According to PET-OMat-S (machine-learned potential), HgPb₄S₃Se₂ (I4mm) has a shear modulus (Hill average) of 19.68 GPa, a Young's modulus (Hill average) of 50.00 GPa, an elastic constant C11 of 80.56 GPa, an elastic constant C12 of 45.97 GPa, an elastic constant C13 of 18.09 GPa and an elastic constant C33 of 38.43 GPa.
According to PET-MAD-S 1.6 (machine-learned potential), Al₆MgCa₂C₆ (P3̄1m) has a shear modulus (Hill average) of 102.2 GPa, a Young's modulus (Hill average) of 241.4 GPa, a highest zone-centre vibration of the computed cell of 690.0 cm⁻¹, an energy of mixing from MgAl2C2 and CaAl2C2 in the P-3m1 structure of 10.87 meV/atom, a Poisson's ratio (Hill average) of 0.181 and a longitudinal speed of sound in a polycrystal of 9.397 km/s.
According to DFT (PBEsol), SnHgAg₂S₄ (I4̄2m) has a shear modulus (Hill average) of 15.34 GPa, a Young's modulus (Hill average) of 42.51 GPa, an elastic constant C11 of 72.59 GPa, an elastic constant C12 of 56.16 GPa, an elastic constant C13 of 56.20 GPa and an elastic constant C33 of 75.18 GPa.
According to PET-OMAD-S (machine-learned potential), Hg₃MgSe₄ (P4̄3m) has a shear modulus (Hill average) of 14.18 GPa, a Young's modulus (Hill average) of 38.81 GPa, an elastic constant C11 of 59.60 GPa, an elastic constant C12 of 44.18 GPa, an elastic constant C44 of 21.30 GPa and a Poisson's ratio (Hill average) of 0.369.